Calculated properties

When Ti4MoWSe2Te10 [Cm, monoclinic] is calculated with r2SCAN (remark: doubtful: it includes the strain energy of another functional's geometry), the formation energy referenced to the Cm phases of Ti2MoSeTe5 and Ti2WSeTe5 is -0.285 meV atom⁻¹.